DFT results

Within r2SCAN-L, a neutral nickel-site vacancy in tetragonal NiCu<sub>2</sub>Si (I-4m2, no. 119) (cell size N<sub>atoms</sub> = 32) is found to have a density of states within about 0.4 eV of the Fermi level of 0.406 states/eV per atom. Within HSE06+D3(BJ), orthorhombic ReMo3S6Te2 (#25) is found to have a density of states within about 0.4 eV of the Fermi level of 0.187 states/eV per atom. Within HISS, a neutral zirconium-site vacancy in cubic ZrTaCo<sub>4</sub> (F-43m, no. 216) (cell size N<sub>atoms</sub> = 24) is found to have a density of states within about 0.4 eV of the Fermi level of 0.488 states/eV per atom, a spin polarisation near the Fermi level of 5.51 %, a net spin moment of the cell of 24.12 μB and a largest spin moment on one atom of 2.141 μB. Within rVV10, Al substituting for Pt in NbSnPtS6 (P3m1) (1 in 4) is found to have a density of states within about 0.4 eV of the Fermi level of 0.451 states/eV per atom. Barium at the lanthanum position in hexagonal LaPdP (P6<sub>3</sub>/mmc, no. 194) (1-in-8 replacement) was studied in OFR2 (remark: doubtful), where its density of states within about 0.4 eV of the Fermi level equals 0.211 states/eV per atom. Within DFT-r2SCAN, a neutral nitrogen-site vacancy (site 1 of 2) in hexagonal Nb<sub>2</sub>CN (P-6m2, no. 187) (cell size N<sub>atoms</sub> = 48) is found to have a density of states within about 0.4 eV of the Fermi level of 0.455 states/eV per atom. Fe substituting for Rh in ScHfRhZn (F-43m) (1 in 8) was studied in DFT-r2SCAN, where its density of states within about 0.4 eV of the Fermi level equals 0.585 states/eV per atom. 6R-TaSe<sub>2</sub> was studied in HSE06+D3(BJ), where its density of states within about 0.4 eV of the Fermi level equals 0.431 states/eV per atom. A neutral hydrogen interstitial defect in trigonal Ti<sub>2</sub>Si (P31m, no. 157) (cell size N<sub>atoms</sub> = 27) was studied in DFT-r2SCAN, where its density of states within about 0.4 eV of the Fermi level equals 0.561 states/eV per atom. Within rev-vdW-DF2, orthorhombic Ca<sub>2</sub>RhNi<sub>3</sub>Sb<sub>4</sub> (C222, no. 21) is found to have a density of states within about 0.4 eV of the Fermi level of 0.609 states/eV per atom. A neutral Ag vacancy (5-fold site) in SrAg4 (I4/mmm) (25-atom cell) was studied in r2SCAN+SOC, where its density of states within about 0.4 eV of the Fermi level equals 0.334 states/eV per atom. Within DFT-PBEsol, HfTaCr (Imma) is found to have a density of states within about 0.4 eV of the Fermi level of 0.992 states/eV per atom. Within DFT-r2SCAN, sulfur at the nitrogen position (site 1 of 3) in orthorhombic ordered Zr<sub>0.125</sub>Ti<sub>0.875</sub>N (Cmmm, no. 65) (1-in-16 replacement) is found to have a density of states within about 0.4 eV of the Fermi level of 0.411 states/eV per atom. Iron at the vanadium position in tetragonal VRh (P4/mmm, no. 123) (1-in-16 replacement) was studied in MVS, where its density of states within about 0.4 eV of the Fermi level equals 1.010 states/eV per atom, its spin polarisation near the Fermi level equals 2.93 %, its net spin moment of the cell equals 0.323 μB and its largest spin moment on one atom equals 2.713 μB. Within DFT (LDA), neutral antisite magnesium on the silver sublattice in cubic MgAgSn (F-43m, no. 216) (cell size N<sub>atoms</sub> = 24) is found to have a density of states within about 0.4 eV of the Fermi level of 0.338 states/eV per atom. Neutral antisite nickel on the gold sublattice in tetragonal La<sub>2</sub>Ni<sub>3</sub>AuAs<sub>4</sub> (P-4m2, no. 115) (cell size N<sub>atoms</sub> = 40) was studied in optB86b-vdW, where its density of states within about 0.4 eV of the Fermi level equals 0.472 states/eV per atom. monoclinic Pt<sub>5</sub>PdSe<sub>12</sub> (C2/m, no. 12) was studied in rVV10, where its density of states within about 0.4 eV of the Fermi level equals 0.296 states/eV per atom. Within DFT-HSE06, a neutral zinc-site vacancy in tetragonal LaSc<sub>2</sub>Zn (P4/mmm, no. 123) (cell size N<sub>atoms</sub> = 32) is found to have a density of states within about 0.4 eV of the Fermi level of 0.945 states/eV per atom. Within WC, gold at the silver position (next to 10 Ag and 2 As) in tetragonal Ag<sub>8</sub>As (I4/mmm, no. 139) (1-in-24 replacement) is found to have a density of states within about 0.4 eV of the Fermi level of 0.303 states/eV per atom. tetragonal Sc<sub>12</sub>TiIn<sub>3</sub> (P4/mmm, no. 123) was studied in r2SCAN+rVV10, where its density of states within about 0.4 eV of the Fermi level equals 1.345 states/eV per atom. Aluminum at the zinc position (site 1 of 3) in tetragonal Sr<sub>2</sub>Pd<sub>3</sub>CuZn<sub>4</sub> (P-4m2, no. 115) (x_Al = 25%) was studied in DFT-PBEsol, where its density of states within about 0.4 eV of the Fermi level equals 0.426 states/eV per atom. As substituting for Ge in Mg3PdAl3Ge2 (P-62m) (16.7% As) was studied in HISS, where its density of states within about 0.4 eV of the Fermi level equals 0.127 states/eV per atom. Within DFT (LDA), tetragonal IrGaO<sub>4</sub> (I4<sub>1</sub>md, no. 109) is found to have a density of states within about 0.4 eV of the Fermi level of 0.385 states/eV per atom. Within DFT-r2SCAN, gallium at the indium position (site 1 of 3) in trigonal AuInBi (P3m1, no. 156) (1-in-12 replacement) is found to have a density of states within about 0.4 eV of the Fermi level of 0.384 states/eV per atom.